Simulation summary

BiSb2Te3 (space group P-3m1), P dopant on a Te site (PTe) (next to 3 Sb), site fraction 1/18
functional: LDA
calculated energy gap between occupied and unoccupied states: 0.000 eV